Calculated properties

[DD-r2SCAN] HfO2 [Pca21], Ta on Hf's site, net spin 2 μB at charge -1 and 1 μB at charge -2 (remark: one charge is never the lowest (negative U); such values missed their lab check): vertical excitation energy from the defect level to the CBM, initial charge state -2 = 2.76 eV, vertical PL energy, valence band hole captured by the defect at q = -2 = 4.11 eV
[HISS] wurtzite GaN [P6₃mc, hexagonal], Pt on the Ga site (Pt_{Ga}), total magnetization (μB): 2 for q = -1, 1 for q = -2 (remark: such values missed their lab check): vertical excitation energy from the defect level to the CBM, initial charge state -2 = 1.45 eV, vertical PL energy, valence band hole captured by the defect at q = -2 = 2.61 eV
[HISS] sapphire (Al₂O₃), C interstitial (Cᵢ), overall spin moment 0 μB when the defect charge is +2, 1 μB when it is +1, metastable arrangement when it is +2 (remark: the same atoms are lower as another defect; one charge is never the lowest (negative U); such values missed their lab check): vertical excitation energy from the defect level to the CBM, initial charge state +1 = 6.81 eV, vertical PL energy, valence band hole captured by the defect at q = +1 = 2.63 eV
[HISS] quartz (SiO₂) [P3₂21, trigonal], H–B defect pair (Hᵢ–B_{Si}), total magnetization (μB): 1 for q = -1, 0 for q = -2 (remark: one charge is never the lowest (negative U); it has rearranged away from the named sites; the pair isn't bound at some charges; such values missed their lab check): vertical excitation energy from the defect level to the CBM, initial charge state -2 = 5.55 eV, vertical PL energy, valence band hole captured by the defect at q = -2 = 3.42 eV
[HISS] beta-Ga₂O₃ [C2/m, monoclinic], N interstitial (Nᵢ), overall spin moment 1 μB when the defect charge is +2, 2 μB when it is +1, metastable arrangement when it is +2 (remark: the host also self-traps holes; such values missed their lab check): vertical photoionisation energy for hole release from charge state +2 = 3.79 eV
[DD-r2SCAN] monoclinic ZrO₂ [P2₁/c, monoclinic], Rh on the Zr site (Rh_{Zr}), overall spin moment 1 μB when the defect charge is -4, 0 μB when it is -5, metastable arrangement when it is -4 (remark: one charge is never the lowest (negative U); it has rearranged away from the named sites; a lower electronic state was found; such values missed their lab check): vertical excitation energy from the defect level to the CBM, initial charge state -5 = 2.12 eV
[HISS] diamond cubic Si [Fd-3m], Ga on Si's site next to interstitial C, net spin 1 μB at charge 0 and 0 μB at charge -1, in a metastable form at charge -1 (remark: such values missed their lab check): vertical excitation energy from the defect level to the CBM, initial charge state -1 = 0.19 eV, vertical PL energy, valence band hole captured by the defect at q = -1 = 1.23 eV
[DD-r2SCAN] InGaZnO4 [P2/m], P on O's site, with its cations ordered, on the O site with 3 In + 1 Zn neighbours at a mean 2.12 Å, net spin 0 μB at charge +7 and 1 μB at charge +6, in a metastable form at charge +6 (remark: it has rearranged away from the named sites; one charge is never the lowest (negative U); an unsure charge correction; such values missed their lab check): vertical excitation energy from the defect level to the CBM, initial charge state +6 = 3.21 eV, vertical PL energy, valence band hole captured by the defect at q = +6 = 0.88 eV
[r2SCAN] A-type La₂O₃, Al on the La site (Al_{La}), total magnetization (μB): 1 for q = +1, 0 for q = 0 (remark: the host also self-traps holes; such energies were too low in their lab check): vertical photoionisation energy for hole release from charge state +1 = 0.99 eV
[HSE06] 4H-SiC [P6₃mc, hexagonal], F on the C site (F_{C}), C(k) site, total magnetization 0 μ_B (q = +1) and 1 μ_B (q = 0) (remark: such energies were too low in their lab check): vertical excitation energy from the defect level to the CBM, initial charge state 0 = 1.00 eV, vertical PL energy, valence band hole captured by the defect at q = 0 = 2.14 eV
[HISS] β-Si₃N₄ [P6₃/m, hexagonal], Ta on the Si site (Ta_{Si}), total magnetization (μB): 1 for q = -2, 0 for q = -3 (remark: such values missed their lab check): vertical excitation energy from the defect level to the CBM, initial charge state -3 = 2.32 eV, vertical PL energy, valence band hole captured by the defect at q = -3 = 4.30 eV
[r2SCAN] c-In₂O₃, Bi on the In site (Bi_{In}), In site with 6 O ligands, mean bond length 2.19 Å, net spin moment 0 μB when the charge is +2 and 1 μB when it is +1, metastable geometry at charge +2 (remark: such energies were too low in their lab check): vertical excitation energy from the defect level to the CBM, initial charge state +1 = 1.54 eV